Q: What does r²SCAN+rVV10 give for Al2BiYSe6 (No. 6)?
A: The net spin moment is 0.00 Bohr magnetons per atom.

Task: estimate the r²SCAN+rVV10 result for Ir2Y4Li3I6 (No. 6).
Answer: crystallographic density Dx 5.75 g cm⁻³, energy of cohesion 4.30 eV per atom and DOS at the Fermi level 0.368 per eV per atom